DFT results

SrMg3 [P63/mmc]
functional: PBE+D3(BJ)
remark: doubtful: it includes the strain energy of another functional's geometry
ΔH_mix from the P63/mmc end members Sr and Mg: -6.878 meV/atom